Calculated properties

Compound	Case	Method	Remark	Nuclear quadrupole coupling constant C_Q of ⁷¹Ga [MHz]
InGaZnO<sub>4</sub> in the amorphous phase	Ga atom (bonded to 4 O at 1.83 to 1.89 Å), defect-free, quenched sample 6	LAK on r2SCAN geometries	such values missed their lab check; a learned potential made the glass	15.8